First-principles data

Calculations on a Zn atom (neighbours O at 1.88, 1.92, 2.00 and 2.00 Å; nearest metal Ga at 2.81 Å; 4.59 Å from the defect) at an O vacancy (charge +1; the missing O was bonded to 2 Ga and 1 Zn; nearest metals Ga at 1.6 Å, Ga at 1.8 Å, Zn at 2.5 Å, Ga at 3.4 Å and Zn at 3.5 Å) in amorphous indium gallium zinc oxide with an atomic ratio of In:Ga:Zn = 1:3:6 with HSE06 on r²SCAN geometries (remark: not checked against measurements; a learned potential made the glass; the isotropic part lacks core polarization; this form is never the stable one in HSE06) yield an isotropic part of the ⁶⁷Zn hyperfine interaction of 4.8 MHz, a ⁶⁷Zn hyperfine principal value (smallest in magnitude) of 4.1 MHz, a zinc-67 principal hyperfine parameter A of intermediate magnitude of 4.2 MHz and a principal ⁶⁷Zn hyperfine coupling constant of largest magnitude of 6.1 MHz. With LAK on r²SCAN geometries, we obtain for a Zn atom (neighbours O at 1.85, 1.88 and 1.89 Å; nearest metal Zn at 2.73 Å; 2.55 Å from the defect) at an O vacancy holding two H (charge +1; as H2; the missing O was bonded to 1 Ga and 2 Zn; nearest metals Ga at 1.8 Å, Zn at 2.6 Å, Zn at 2.8 Å, In at 3.1 Å and Ga at 3.7 Å) in low-density amorphous structure of InGaZnO₄ at 4.75 grams per cubic centimetre (remark: not checked against measurements; a learned potential made the glass; the structure isn't a minimum in HSE06; the isotropic part lacks core polarization; this form is never the stable one in HSE06) an isotropic part of the ⁶⁷Zn hyperfine interaction of -7.2 MHz, a ⁶⁷Zn hyperfine principal value (smallest in magnitude) of -4.4 MHz, a zinc-67 principal hyperfine parameter A of intermediate magnitude of -7.5 MHz and a principal ⁶⁷Zn hyperfine coupling constant of largest magnitude of -9.9 MHz. With r2SCAN, we obtain for a Zn atom (neighbours O at 1.98, 2.03, 2.06 and 2.08 Å; H at 1.80 Å; nearest metal Zn at 2.86 Å; 1.8 Å from the defect) at interstitial H (charge 0; as H on metal; nearest metals Zn at 1.7 Å, Zn at 1.8 Å, Zn at 3.0 Å, Zn at 3.2 Å and Zn at 3.3 Å) in amorphous oxide of Ga and Zn in the atomic ratio 1:5 (remark: a learned potential made the glass; the isotropic part lacks core polarization; this form is never the stable one in HSE06) an isotropic part of the ⁶⁷Zn hyperfine interaction of -36.6 MHz, a ⁶⁷Zn hyperfine principal value (smallest in magnitude) of -23.5 MHz, a zinc-67 principal hyperfine parameter A of intermediate magnitude of -38.2 MHz and a principal ⁶⁷Zn hyperfine coupling constant of largest magnitude of -48.2 MHz. Calculations on a Zn atom (neighbours O at 2.00, 2.04, 2.09, 2.11 and 2.37 Å; H at 1.74 Å; nearest metal Zn at 2.78 Å; 1.74 Å from the defect) at interstitial H (charge 0; as H on metal; nearest metals Zn at 1.7 Å, Zn at 1.8 Å, Zn at 2.8 Å, Zn at 2.9 Å and In at 2.9 Å) in amorphous oxide of In and Zn in the atomic ratio 1:3 with HSE06 on r²SCAN geometries (remark: a learned potential made the glass; the structure isn't a minimum in HSE06; the isotropic part lacks core polarization; this form is never the stable one in HSE06) yield an isotropic part of the ⁶⁷Zn hyperfine interaction of -46.2 MHz, a ⁶⁷Zn hyperfine principal value (smallest in magnitude) of -30.1 MHz, a zinc-67 principal hyperfine parameter A of intermediate magnitude of -47.7 MHz and a principal ⁶⁷Zn hyperfine coupling constant of largest magnitude of -60.8 MHz. Calculations on a Zn atom (neighbours O at 1.95, 1.96, 1.97 and 2.01 Å; H at 1.77 Å; nearest metal Zn at 2.92 Å; 1.77 Å from the defect) at interstitial H (charge 0; as H on metal; nearest metals Zn at 1.8 Å, Zn at 2.0 Å, In at 2.4 Å, Zn at 2.6 Å and In at 3.0 Å) in amorphous indium gallium zinc oxide with an atomic ratio of In:Ga:Zn = 1:1:4 with LAK on r²SCAN geometries (remark: a learned potential made the glass; the structure isn't a minimum in HSE06; the isotropic part lacks core polarization; this form is never the stable one in HSE06) yield an isotropic part of the ⁶⁷Zn hyperfine interaction of -53.4 MHz, a ⁶⁷Zn hyperfine principal value (smallest in magnitude) of -35.1 MHz, a zinc-67 principal hyperfine parameter A of intermediate magnitude of -54.9 MHz and a principal ⁶⁷Zn hyperfine coupling constant of largest magnitude of -70.2 MHz. With LAK on r²SCAN geometries, we obtain for a Zn atom (neighbours O at 1.95, 2.02, 2.02 and 2.11 Å; H at 1.69 Å; nearest metal Zn at 2.95 Å; 1.69 Å from the defect) at interstitial H (charge 0; as H on metal; nearest metals Zn at 1.7 Å, Zn at 1.7 Å, Zn at 2.4 Å, Zn at 2.7 Å and Zn at 2.8 Å) in amorphous In-Zn oxide (In:Zn = 1:5) (remark: a learned potential made the glass; the isotropic part lacks core polarization; this form is never the stable one in HSE06) an isotropic part of the ⁶⁷Zn hyperfine interaction of -40.1 MHz, a ⁶⁷Zn hyperfine principal value (smallest in magnitude) of -21.3 MHz, a zinc-67 principal hyperfine parameter A of intermediate magnitude of -37.3 MHz and a principal ⁶⁷Zn hyperfine coupling constant of largest magnitude of -61.7 MHz. Calculations on a Zn atom (neighbours O at 1.91, 1.91 and 2.00 Å; nearest metal Zn at 2.80 Å; 4.52 Å from the defect) at an O vacancy (charge +1; the missing O was bonded to 2 Ga and 1 Zn; nearest metals Ga at 1.9 Å, Zn at 1.9 Å, Ga at 2.5 Å, Zn at 3.0 Å and Ga at 3.4 Å) in amorphous oxide of Ga and Zn in the atomic ratio 1:1 with HSE06 on r²SCAN geometries (remark: not checked against measurements; a learned potential made the glass; the isotropic part lacks core polarization; this form is never the stable one in HSE06) yield an isotropic part of the ⁶⁷Zn hyperfine interaction of 6.5 MHz, a ⁶⁷Zn hyperfine principal value (smallest in magnitude) of 6.1 MHz, a zinc-67 principal hyperfine parameter A of intermediate magnitude of 6.3 MHz and a principal ⁶⁷Zn hyperfine coupling constant of largest magnitude of 7.2 MHz. With LAK on r²SCAN geometries, we obtain for a Zn atom (neighbours O at 1.96, 1.97, 2.10 and 2.11 Å; H at 1.74 Å; nearest metal Zn at 2.93 Å; 1.74 Å from the defect) at interstitial H (charge 0; as H on metal; nearest metals Zn at 1.7 Å, Zn at 1.8 Å, In at 2.3 Å, In at 2.7 Å and Zn at 3.5 Å) in amorphous oxide of In and Zn in the atomic ratio 1:2 (remark: a learned potential made the glass; the isotropic part lacks core polarization; this form is never the stable one in HSE06) an isotropic part of the ⁶⁷Zn hyperfine interaction of 3.8 MHz, a ⁶⁷Zn hyperfine principal value (smallest in magnitude) of -3.6 MHz, a zinc-67 principal hyperfine parameter A of intermediate magnitude of -5.6 MHz and a principal ⁶⁷Zn hyperfine coupling constant of largest magnitude of 20.5 MHz. With HSE06 on r²SCAN geometries, we obtain for a Zn atom (neighbours O at 1.87, 1.94 and 1.95 Å; nearest metal Ga at 2.74 Å; 2.77 Å from the defect) at interstitial H (charge 0; as a hydroxyl; nearest metals Ga at 2.4 Å, Zn at 2.5 Å, Ga at 2.6 Å, Zn at 2.7 Å and Zn at 2.8 Å) in amorphous Ga-Zn oxide (Ga:Zn = 1:2) (remark: not checked against measurements; a learned potential made the glass; the isotropic part lacks core polarization; this form is never the stable one in HSE06) an isotropic part of the ⁶⁷Zn hyperfine interaction of 80.3 MHz, a ⁶⁷Zn hyperfine principal value (smallest in magnitude) of 70.7 MHz, a zinc-67 principal hyperfine parameter A of intermediate magnitude of 75.4 MHz and a principal ⁶⁷Zn hyperfine coupling constant of largest magnitude of 94.7 MHz. Calculations on a Zn atom (neighbours O at 1.93, 1.94 and 2.23 Å; nearest metal Zn at 2.61 Å; 1.74 Å from the defect) with the most spin in its sphere at an O vacancy (charge +1; the missing O was bonded to 1 In, 1 Ga and 2 Zn; nearest metals Zn at 1.7 Å, Zn at 2.0 Å, In at 2.3 Å, Ga at 2.9 Å and Ga at 3.7 Å) in amorphous indium gallium zinc oxide with an atomic ratio of In:Ga:Zn = 1:1:2 with r2SCAN (remark: not checked against measurements; a learned potential made the glass; the isotropic part lacks core polarization; this form is never the stable one in HSE06) yield an isotropic part of the ⁶⁷Zn hyperfine interaction of 349 MHz, a ⁶⁷Zn hyperfine principal value (smallest in magnitude) of 337 MHz, a zinc-67 principal hyperfine parameter A of intermediate magnitude of 341 MHz and a principal ⁶⁷Zn hyperfine coupling constant of largest magnitude of 371 MHz. Calculations on a Zn atom (neighbours O at 1.93, 1.98, 2.01, 2.22 and 2.37 Å; nearest metal Zn at 3.03 Å; 3.54 Å from the defect) at interstitial H (charge 0; as H on metal; nearest metals Zn at 1.6 Å, Zn at 1.8 Å, Zn at 2.4 Å, Zn at 3.2 Å and Zn at 3.3 Å) in amorphous indium gallium zinc oxide with an atomic ratio of In:Ga:Zn = 5:1:6 with HSE06 on r²SCAN geometries (remark: a learned potential made the glass; the structure isn't a minimum in HSE06; the isotropic part lacks core polarization; this form is never the stable one in HSE06) yield an isotropic part of the ⁶⁷Zn hyperfine interaction of -10.4 MHz, a ⁶⁷Zn hyperfine principal value (smallest in magnitude) of -8.8 MHz, a zinc-67 principal hyperfine parameter A of intermediate magnitude of -10.7 MHz and a principal ⁶⁷Zn hyperfine coupling constant of largest magnitude of -11.8 MHz. Calculations on a Zn atom (neighbours O at 1.94, 1.97, 2.00 and 2.45 Å; H at 1.66 Å; nearest metal Zn at 2.68 Å; 1.66 Å from the defect) at interstitial H (charge 0; as H on metal; nearest metals Zn at 1.7 Å, In at 2.2 Å, Zn at 2.3 Å, In at 2.6 Å and Zn at 2.9 Å) in amorphous oxide of In and Zn in the atomic ratio 1:1 with r2SCAN (remark: a learned potential made the glass; the structure isn't a minimum in HSE06; the isotropic part lacks core polarization; this form is never the stable one in HSE06) yield an isotropic part of the ⁶⁷Zn hyperfine interaction of -30.6 MHz, a ⁶⁷Zn hyperfine principal value (smallest in magnitude) of -12.9 MHz, a zinc-67 principal hyperfine parameter A of intermediate magnitude of -29.7 MHz and a principal ⁶⁷Zn hyperfine coupling constant of largest magnitude of -49.3 MHz. With HSE06 on r²SCAN geometries, we obtain for a Zn atom (neighbours O at 1.92, 2.01, 2.05 and 2.14 Å; nearest metal Ga at 2.82 Å; 1.84 Å from the defect) at an O vacancy (charge +1; the missing O was bonded to 1 In and 2 Zn; nearest metals Zn at 1.8 Å, In at 1.8 Å, Zn at 1.9 Å, Ga at 3.5 Å and Ga at 3.7 Å) in amorphous In-Ga-Zn oxide (In:Ga:Zn = 1:2:1) (remark: not checked against measurements; a learned potential made the glass; the isotropic part lacks core polarization; this form is never the stable one in HSE06) an isotropic part of the ⁶⁷Zn hyperfine interaction of 52.7 MHz, a ⁶⁷Zn hyperfine principal value (smallest in magnitude) of 48.4 MHz, a zinc-67 principal hyperfine parameter A of intermediate magnitude of 50.4 MHz and a principal ⁶⁷Zn hyperfine coupling constant of largest magnitude of 59.3 MHz. With HSE06 on r²SCAN geometries, we obtain for a Zn atom (neighbours O at 1.90, 1.95 and 2.04 Å; H at 1.79 Å; nearest metal Zn at 2.80 Å; 1.79 Å from the defect) at interstitial H (charge 0; as H on metal; nearest metals Zn at 1.7 Å, Zn at 1.8 Å, Zn at 2.1 Å, Ga at 3.3 Å and Ga at 3.5 Å) in amorphous Ga-Zn oxide (Ga:Zn = 2:1) (remark: a learned potential made the glass; the isotropic part lacks core polarization; this form is never the stable one in HSE06) an isotropic part of the ⁶⁷Zn hyperfine interaction of -27.9 MHz, a ⁶⁷Zn hyperfine principal value (smallest in magnitude) of -17.3 MHz, a zinc-67 principal hyperfine parameter A of intermediate magnitude of -32.3 MHz and a principal ⁶⁷Zn hyperfine coupling constant of largest magnitude of -34.1 MHz. Calculations on a Zn atom (neighbours O at 1.95, 1.97, 2.05 and 2.43 Å; nearest metal Ga at 2.70 Å; 1.87 Å from the defect) at an O vacancy holding one H (charge 0; as H on metal; the missing O was bonded to 2 Ga and 1 Zn; nearest metals Ga at 1.7 Å, Zn at 1.9 Å, Ga at 1.9 Å, Ga at 2.9 Å and Zn at 3.5 Å) in amorphous indium gallium zinc oxide with an atomic ratio of In:Ga:Zn = 1:3:2 with LAK on r²SCAN geometries (remark: not checked against measurements; a learned potential made the glass; the isotropic part lacks core polarization; this form is never the stable one in HSE06) yield an isotropic part of the ⁶⁷Zn hyperfine interaction of 156 MHz, a ⁶⁷Zn hyperfine principal value (smallest in magnitude) of 144 MHz, a zinc-67 principal hyperfine parameter A of intermediate magnitude of 145 MHz and a principal ⁶⁷Zn hyperfine coupling constant of largest magnitude of 178 MHz. With r2SCAN, we obtain for a Zn atom (neighbours O at 1.89, 1.90 and 1.92 Å; H at 1.64 and 1.96 Å; nearest metal Zn at 2.90 Å; 1.64 Å from the defect) at an O vacancy holding two H (charge +1; as two H on metals; the missing O was bonded to 2 Ga and 2 Zn; nearest metals Ga at 2.0 Å, Zn at 2.0 Å, Zn at 2.3 Å, Ga at 2.4 Å and Ga at 3.3 Å) in amorphous oxide of Ga and Zn in the atomic ratio 5:1 (remark: a learned potential made the glass; the isotropic part lacks core polarization; this form is never the stable one in HSE06) an isotropic part of the ⁶⁷Zn hyperfine interaction of -79.0 MHz, a ⁶⁷Zn hyperfine principal value (smallest in magnitude) of -57.0 MHz, a zinc-67 principal hyperfine parameter A of intermediate magnitude of -76.0 MHz and a principal ⁶⁷Zn hyperfine coupling constant of largest magnitude of -104 MHz.